## Ga<sub>2</sub>Cr<sub>3</sub>NbC<sub>2</sub> (space group No. 156)
r²SCAN results
interband part of Im ε(ω) at a photon energy of 0.5 eV: 33
interband part of Im ε(ω) at a photon energy of 0.75 eV: 39
interband part of Im ε(ω) at a photon energy of 1 eV: 47
interband part of Im ε(ω) at a photon energy of 1.25 eV: 33
interband part of Im ε(ω) at a photon energy of 1.5 eV: 25
interband part of Im ε(ω) at a photon energy of 2 eV: 24

## CuPtTi (space group No. 63)
r²SCAN results
interband part of Im ε(ω) at a photon energy of 0.5 eV: 34
interband part of Im ε(ω) at a photon energy of 0.75 eV: 27
interband part of Im ε(ω) at a photon energy of 1 eV: 17
interband part of Im ε(ω) at a photon energy of 1.25 eV: 16
interband part of Im ε(ω) at a photon energy of 1.5 eV: 23
interband part of Im ε(ω) at a photon energy of 2 eV: 23